First-principles data

single Hf atom on freestanding pristine monolayer GaSe by r²SCAN+rVV10 (remark: this method missed its lab check; a lower state that displaces an atom of the sheet isn't counted) => adsorption energy at the most stable site, relative to the isolated atom (positive = bound) 3.66 eV, lowest-energy-site energy with respect to bulk hafnium 3.03 eV
gas-phase ion-pair formation e⁻ + BMe3(NH3) → BMe2(NH3)⁺ + CH3⁻ + e⁻ by B2GP-PLYP-D3(BJ)//ωB97X-D3(BJ) (remark: not checked against measurements) => thermodynamic energy threshold E_thr at 0 K 8.61 eV
single Rh atom on S-deficient freestanding monolayer 1H-WS₂, two neighbouring S atoms removed from the top surface, adsorption from the upper side, relaxed by r²SCAN+rVV10 => Rh Bader charge -0.16 e, site-projected moment of Rh (Hirshfeld scheme) 0.75 μB, total magnetization 1 μB, nearest-neighbour Rh–W distance 2.51 Å
Ge(001)-(2×1):Cl surface, apart from the reacting sites, reaction SiH2Cl2(g) → SiHCl2* + H* (dissociative adsorption) at the two atoms of one dimer (bare Ge and bare Ge), A = 2.56 nm² per surface cell by HSE06-D3(BJ)//r²SCAN+rVV10 (remark: not checked against measurements) => adsorption energy of the reactant before it reacts (negative values mean binding) -0.84 eV, product energy referenced to the separated reactants -1.78 eV
H-covered GaN(0001)-2×2 with N adatoms, neutral C atom on N's site, 1.05 nm² cell by rev-vdW-DF2//r²SCAN+rVV10 (remark: r2SCAN+rVV10 missed its lab check; the polar slab has an unscreened field) => E_seg (layer 6 → layer 2), negative if favorable -0.88 eV, segregation energy from the sixth to the fourth atomic layer, negative if favourable -0.11 eV
single germanium vacancy near the boundary between SiO₂ and (001) Si₀.₇₅Ge₀.₂₅ pseudomorphically strained to silicon, 0.5 Å into the Si0.75Ge0.25 from interface 1, at a site bonded to 1 Ge + 3 Si, Fermi level at the VBM of Si0.75Ge0.25, against Ge by DFT-r2SCAN (remark: one site in one model; includes a wider rearrangement of the stack; not checked against measurements) => defect formation energy in charge state 0 0.55 eV
dried amorphous SiO₂ substrate with exposed, strained silicon sites and 1.4 × 10¹⁴ free OH groups per cm², N atom (in C3H8N; bonded to 2 C, and to Si of the surface; accepting an H bond from O) of reacted Hf(NEtMe)4 (split into C6H16HfN2 (on O and Si) and 2 × C3H8N (on Si)), coverage = 0.69/nm2 by r²SCAN ΔSCF on r²SCAN+rVV10 geometries (remark: its lab check passed, but had no case like this; one small patch, and a learned potential made the glass; the surface is metastable, as it has a lower form; other products may be lower) => binding energy E_b of the nitrogen 1s level with respect to the vacuum level of the surface without adsorbates (calibrated to one measured line) 404.10 eV
In-Zn-O in the amorphous phase (In:Zn at. ratio 1:1), O atom (neighbours Zn at 1.92 Å (which has 4 O), Zn at 1.97 Å (4 O), In at 2.09 Å (5 O), Zn at 2.19 Å (5 O); 2.55 Å from the defect) at interstitial H (charge 0; as H on metal; nearest metals Zn at 1.7 Å, Zn at 1.8 Å, In at 2.4 Å, Zn at 3.2 Å and In at 3.3 Å) by DFT-r2SCAN (remark: a learned potential made the glass; the structure isn't a minimum in HSE06; this form is never the stable one in HSE06) => one-third of the trace of the ¹⁷O hyperfine tensor -22.1 MHz, ¹⁷O hyperfine tensor eigenvalue closest to zero 2.9 MHz, principal ¹⁷O hyperfine coupling constant of intermediate magnitude 3.4 MHz, principal value of A(¹⁷O) with the largest magnitude -72.6 MHz
a-In–Ga–Zn–O with cation ratio In:Ga:Zn = 1:3:2, Ga atom (neighbours O at 1.82, 1.82 and 1.83 Å; H at 1.69 Å; nearest metal Zn at 2.97 Å; 1.69 Å from the defect) at an O vacancy holding one H (charge +1; as H on metal; the missing O was bonded to 2 In, 1 Ga and 1 Zn; nearest metals Ga at 1.7 Å, In at 2.1 Å, In at 2.6 Å, Zn at 2.6 Å and Ga at 3.7 Å) by r²SCAN ΔSCF (remark: not checked against measurements; a learned potential made the glass; without the cell's charged background, about 0.2 eV higher per unit of positive charge) => E_B(Ga 2p) − ⟨E_B(Ga 2p, defect-free film)⟩ -0.02 eV
a-In–Ga–Zn–O with cation ratio In:Ga:Zn = 3:1:2, Zn atom (neighbours O at 1.91, 1.94, 2.00 and 2.04 Å; nearest metal In at 3.05 Å; 4.03 Å from the defect) at interstitial H (charge 0; as H on metal; nearest metals Zn at 1.9 Å, In at 2.1 Å, In at 2.4 Å, Zn at 2.8 Å and In at 3.3 Å) by LAK on r²SCAN geometries (remark: a learned potential made the glass; the structure isn't a minimum in HSE06; this form is never the stable one in HSE06) => s-orbital spin population in the atom's PAW sphere -0.001 electrons, atomic p spin population (PAW sphere) 0.003 electrons, atomic d spin population ρ_d within the PAW radius 0.013 electrons
H-covered Si(001)-2×1, with one Sn atom in the nearest like top site that isn't bonded to the site, reaction H* + H* → H2(g) (recombinative desorption) at neighbouring atoms of two dimers in one row (Si-H and Si-H), A = 2.36 nm² per surface cell by ωB97M-V//r²SCAN+rVV10 (remark: r2SCAN+rVV10 missed its lab check on barriers) => activation barrier 2.82 eV, reverse reaction barrier relative to the adsorbed product state 0.16 eV, overall reaction barrier, maximum energy rise from any state to a subsequent state, including product desorption 2.82 eV
NaNbO₃ (perovskite), stress-free, space group Cc, pseudocubic axes a ≤ b ≤ c, single domain at 0 K and fixed strain by r²SCAN+rVV10 with PBEsol's Born charges and ε∞ (remark: this method missed its lab check; functionals give different space groups; the cell is polar, so this may be a frozen ferroelectric's response) => static ε_r (E ∥ a) 42.6, static ε_r along b 41.6, c-axis static κ 41.6